{"compound": "orthorhombic NaSSeTi", "space_group": "Pmm2", "system": "biaxially strained by +3% in the (001) plane", "method": "DFT-PBEsol", "D(E) averaged from about 0.2 eV below to about 0.2 eV above EF [states/eV per atom]": 0.677, "spin polarization around the Fermi energy [%]": 82.51, "largest single-site spin moment (m_max) [μ_B]": 0.750}
{"compound": "cubic RuSi2", "space_group": "Fm-3m", "method": "DFT-PBE", "D(E) averaged from about 0.2 eV below to about 0.2 eV above EF [states/eV per atom]": 0.765, "⟨vF⟩ [10⁵ m/s]": 5.576}
{"compound": "B20 PtAl", "space_group": "P213", "method": "DFT-PBE", "remark": "doubtful", "D(E) averaged from about 0.2 eV below to about 0.2 eV above EF [states/eV per atom]": 0.172}
{"compound": "L12 AlPt3", "system": "cell parameters taken from Pt3Ga", "method": "DFT-PBEsol", "D(E) averaged from about 0.2 eV below to about 0.2 eV above EF [states/eV per atom]": 0.669, "⟨vF⟩ [10⁵ m/s]": 3.823}